Task: estimate the ωB97X-D3(BJ) result for gaseous Co(NH2)⁻ (quartet, anion of: amidocobalt).
Answer: net atomic charge of cobalt in the Hirshfeld scheme -0.58 e, Hirshfeld charge of the amido ligand -0.42 e, Hirshfeld spin population ρ_spin(Co) 2.88 and net spin population on the amido moiety in the Hirshfeld scheme 0.12

Task: estimate the ωB97X-D3(BJ) result for gaseous Co(CO)3⁻ (singlet, anion of: tricarbonylcobalt).
Answer: net atomic charge of cobalt in the Hirshfeld scheme -0.20 e and charge per CO ligand (Hirshfeld) -0.27 e

Q: What does ωB97X-D3(BJ) give for gaseous Co(NH2)(chd) (name: amido(1,3-cyclohexadiene)cobalt) (remark: a ground state's spin is unsure)?
A: The net atomic charge of cobalt in the Hirshfeld scheme is 0.24 e, the Hirshfeld charge of the amido ligand is -0.26 e, the Hirshfeld charge on the 1,3-cyclohexadiene ligand is 0.03 e, the Hirshfeld spin population ρ_spin(Co) is 2.06, the net spin population on the amido moiety in the Hirshfeld scheme is 0.10 and the Hirshfeld spin population on the 1,3-cyclohexadiene ligand is -0.16.

Q: What does ωB97X-D3(BJ) give for gaseous CoFCl⁺ (quintet, cation of: chlorofluorocobalt)?
A: The net atomic charge of cobalt in the Hirshfeld scheme is 0.96 e, the net atomic charge of fluorine in the Hirshfeld scheme is -0.13 e, the net atomic charge of chlorine in the Hirshfeld scheme is 0.17 e, the Hirshfeld spin population ρ_spin(Co) is 3.10, the Hirshfeld spin population ρ_spin(F) is 0.34 and the Hirshfeld spin population ρ_spin(Cl) is 0.56.

Q: What does ωB97X-D3(BJ) give for gaseous CoCl2(NHMe2)⁺ (quintet, cation of: dichloro(dimethylamine)cobalt)?
A: The net atomic charge of cobalt in the Hirshfeld scheme is 0.53 e, the Hirshfeld atomic charge of each Cl is -0.02 e, the Hirshfeld charge on the dimethylamine ligand is 0.50 e, the Hirshfeld spin population ρ_spin(Co) is 2.94, the spin population (Hirshfeld) of each chlorine atom is 0.44 and the Hirshfeld spin population on the dimethylamine ligand is 0.18.

Q: What does ωB97X-D3(BJ) give for gaseous CoCl2(AsH3)⁻ (triplet, anion of: (arsine)dichlorocobalt)?
A: The net atomic charge of cobalt in the Hirshfeld scheme is -0.09 e, the lowest Cl Hirshfeld atomic charge is -0.48 e, the maximum Hirshfeld partial charge among the Cl atoms is -0.47 e, the Hirshfeld charge on the arsine ligand is 0.04 e, the Hirshfeld spin population ρ_spin(Co) is 1.90 and the lowest Hirshfeld spin population among the chlorine atoms is 0.04.

Q: What does ωB97X-D3(BJ) give for gaseous CoMe(CO)3⁺ (doublet, cation of: tricarbonyl(methyl)cobalt)?
A: The net atomic charge of cobalt in the Hirshfeld scheme is 0.28 e, the charge on the methyl ligand from Hirshfeld population analysis is 0.03 e, the lowest CO ligand charge (Hirshfeld) is 0.22 e, the highest sum of the C and O Hirshfeld charges within one carbonyl ligand is 0.23 e, the Hirshfeld spin population ρ_spin(Co) is 1.13 and the Hirshfeld spin population of the methyl group is -0.10.

Task: estimate the ωB97X-D3(BJ) result for gaseous Co(NH2)⁺ (quartet, cation of: amidocobalt).
Answer: net atomic charge of cobalt in the Hirshfeld scheme 0.87 e, Hirshfeld charge of the amido ligand 0.13 e, Hirshfeld spin population ρ_spin(Co) 2.47 and net spin population on the amido moiety in the Hirshfeld scheme 0.53

Task: estimate the ωB97X-D3(BJ) result for gaseous CoCl(OH)⁺ (quintet, cation of: chloro(hydroxo)cobalt).
Answer: net atomic charge of cobalt in the Hirshfeld scheme 0.88 e, net atomic charge of chlorine in the Hirshfeld scheme 0.05 e, net Hirshfeld charge of the hydroxide ligand 0.07 e, Hirshfeld spin population ρ_spin(Co) 3.04, Hirshfeld spin population ρ_spin(Cl) 0.41 and Hirshfeld fragment spin population ρ_spin of the hydroxo ligand 0.55

Q: What does ωB97X-D3(BJ) give for gaseous CoI(CO) (name: carbonyliodocobalt)?
A: The net atomic charge of cobalt in the Hirshfeld scheme is 0.25 e, the net atomic charge of iodine in the Hirshfeld scheme is -0.30 e, the Hirshfeld charge on the CO ligand is 0.05 e, the Hirshfeld spin population ρ_spin(Co) is 2.05, the Hirshfeld spin population ρ_spin(I) is 0.01 and the sum of Hirshfeld spin populations on C and O of the carbonyl ligand is -0.06.

Task: estimate the ωB97X-D3(BJ) result for gaseous Co(O)H⁺ (quartet, rearranged, cation of: hydridooxocobalt).
Answer: net atomic charge of cobalt in the Hirshfeld scheme 1.03 e, net atomic charge of oxygen in the Hirshfeld scheme -0.26 e, net atomic charge of hydrogen in the Hirshfeld scheme 0.22 e, Hirshfeld spin population ρ_spin(Co) 2.65, Hirshfeld spin population ρ_spin(O) 0.34 and Hirshfeld spin population ρ_spin(H) 0.01

Q: What does ωB97X-D3(BJ) give for gaseous Co(acac) (name: (acetylacetonato)cobalt)?
A: The net atomic charge of cobalt in the Hirshfeld scheme is 0.27 e, the net charge on the acac moiety from Hirshfeld population analysis is -0.27 e, the Hirshfeld spin population ρ_spin(Co) is 1.95 and the Hirshfeld spin population on the acetylacetonato ligand is 0.06.

Task: estimate the ωB97X-D3(BJ) result for gaseous Co(CO)⁺ (triplet, cation of: carbonylcobalt).
Answer: net atomic charge of cobalt in the Hirshfeld scheme 0.76 e, Hirshfeld charge on the CO ligand 0.24 e, Hirshfeld spin population ρ_spin(Co) 2.01 and sum of Hirshfeld spin populations on C and O of the carbonyl ligand -0.01

Q: What does ωB97X-D3(BJ) give for gaseous Co(iPr-amd)⁺ (quartet, cation of: (N,N'-diisopropylacetamidinato)cobalt)?
A: The net atomic charge of cobalt in the Hirshfeld scheme is 0.66 e, the Hirshfeld charge on the N,N'-diisopropylacetamidinato ligand is 0.34 e, the Hirshfeld spin population ρ_spin(Co) is 2.56 and the Hirshfeld spin population on the N,N'-diisopropylacetamidinato ligand is 0.44.

Q: What does ωB97X-D3(BJ) give for gaseous CoH(chd)⁻ (quartet, anion of: (1,3-cyclohexadiene)hydridocobalt) (remark: a ground state's spin is unsure)?
A: The net atomic charge of cobalt in the Hirshfeld scheme is 0.01 e, the Hirshfeld partial charge on the terminal hydrogen bound to the central cobalt is -0.26 e, the Hirshfeld charge on the 1,3-cyclohexadiene ligand is -0.75 e, the Hirshfeld spin population ρ_spin(Co) is 2.51, the spin population (Hirshfeld) of the terminal hydrogen attached to the central cobalt is 0.02 and the Hirshfeld spin population on the 1,3-cyclohexadiene ligand is 0.47.

Task: estimate the ωB97X-D3(BJ) result for gaseous CoI(CO)3 (name: tricarbonyliodocobalt) (remark: a ground state's spin is unsure).
Answer: net atomic charge of cobalt in the Hirshfeld scheme 0.04 e, net atomic charge of iodine in the Hirshfeld scheme -0.27 e, charge per CO ligand (Hirshfeld) 0.08 e, Hirshfeld spin population ρ_spin(Co) 1.83, Hirshfeld spin population ρ_spin(I) 0.16 and Hirshfeld-integrated spin density on each CO fragment 0.00